{"compound": "methyl-functionalized amorphous SiO2 representing SiOCH (Si-CH3 density 2.8 nm⁻², OH density 1.4 nm⁻²) after the surface reaction O-H* + MoF6 → O-MoF5* + HF", "system": "reaction MoF5* + H2 → MoHF4* + HF, surface cell area 1.45 nm², p = 10 Pa", "method": "transition-state theory on r2SCAN+rVV10", "remark": "not checked against measurements; one patch of a glass that a learned potential made; the slab may have a lower form", "Arrhenius activation energy for reaction from the adsorbed state (250 °C) [eV]": 1.55, "log10(ν / s⁻¹) of the reaction out of the adsorbed state at 250 °C": 9.6, "log10 of the forward rate constant from the adsorbed state (s⁻¹) at 250 °C": -5.3, "decadic logarithm of the reverse reaction rate constant, k in s⁻¹, at 250 °C": 6.8, "kB T² d ln k_des/dT for the gaseous product at 250 °C [eV]": 0.52, "log₁₀ of the Arrhenius prefactor for desorption of the gaseous reaction product, in s⁻¹, at 250 °C": 15.9}